Calculated properties

Within r2SCAN meta-GGA, U4Co4ZnAl (P4/m) is found to have a formation energy of -0.09 eV per atom.
Within r2SCAN meta-GGA, orthorhombic C5Co5GeLa6 (Pmmm) is found to have a formation energy of -0.28 eV per atom.
monoclinic Mg3N2Se2V (P2_1/m) was studied in r2SCAN+rVV10, where its formation energy equals -1.22 eV per atom.
Within r2SCAN+U, orthorhombic Co2O5V (Pnnm) is found to have a formation energy of -1.68 eV per atom.
orthorhombic Mo2O6Zr (Pbcn) was studied in r2SCAN meta-GGA, where its formation energy equals -2.61 eV per atom.
monoclinic Cu3O4Zn (Pm) was studied in r2SCAN meta-GGA, where its formation energy equals -0.92 eV per atom.
monoclinic AgMo6Te6 (C2/m) was studied in r2SCAN+rVV10, where its formation energy equals -0.24 eV per atom.
orthorhombic Al4NaNi3O12 (Amm2) was studied in r2SCAN meta-GGA, where its formation energy equals -2.11 eV per atom.
ZrGe7 (Pmma) was studied in r2SCAN meta-GGA, where its formation energy equals -0.10 eV per atom.
monoclinic FeMoO4 (ferrous molybdate) (C2/m) was studied in r2SCAN+U, where its formation energy equals -1.83 eV per atom. As measured, FeMoO4 (phase not stated) has a formation enthalpy of -1075 kJ/mol (298 K).
Within r2SCAN meta-GGA, orthorhombic BiCu3O6 (Cmmm) is found to have a formation energy of -0.72 eV per atom.
Within r2SCAN meta-GGA, Nb2CuB2 (P4/mbm) (no spin) is found to have a formation energy of -0.53 eV per atom.
Within r2SCAN meta-GGA, hexagonal CoIr2Mn (P6_3/mmc) is found to have a formation energy of -0.11 eV per atom.
Within r2SCAN meta-GGA, tetragonal Co2MgSc3 (P4/mmm) is found to have a formation energy of -0.26 eV per atom.
monoclinic BHf3N5 (P2_1/c) was studied in r2SCAN+rVV10, where its formation energy equals -1.76 eV per atom.
Within r2SCAN meta-GGA, tetragonal Mn9Nb4Sn5TaTi (I-4) is found to have a formation energy of -0.11 eV per atom.
orthorhombic N2Ti2Y (Immm) was studied in r2SCAN meta-GGA, where its formation energy equals -1.62 eV per atom.
rhombohedral GaMoNa2O4 (R-3m) was studied in r2SCAN+U, where its formation energy equals -2.03 eV per atom.
tetragonal AuCu8Mn4Ni3 (P4mm) was studied in r2SCAN meta-GGA, where its formation energy equals -0.09 eV per atom.
Within HSE06 hybrid DFT, rhombohedral GeH7N3S2Zn (R3) is found to have a formation energy of -0.40 eV per atom.
trigonal BaI2 (barium diiodide) (P-3m1) was studied in r2SCAN meta-GGA, where its formation energy equals -2.03 eV per atom. Experiment gives BaI2 (Pnma) a formation enthalpy of -144.5 kcal/mol (298 K).
rhombohedral CoMgSb2 (R-3m) was studied in r2SCAN+rVV10, where its formation energy equals -0.03 eV per atom.
AgZn2AlTe4 (I-42m) was studied in r2SCAN+rVV10, where its formation energy equals -0.46 eV per atom.
monoclinic CoSiZn2 (P2_1) was studied in r2SCAN meta-GGA, where its formation energy equals -0.11 eV per atom.